First-principles data

non-crystalline TiB₂, non-spin-polarized, neighbour cutoff = sum of covalent radii + 0.45 Å / r2SCAN (remark: a learned potential made the glass) / mean number of B neighbours of B: 3.30 / mean number of Ti neighbours of B: 5.21 / mean number of B neighbours of Ti: 10.42 / mean number of Ti neighbours of Ti: 7.38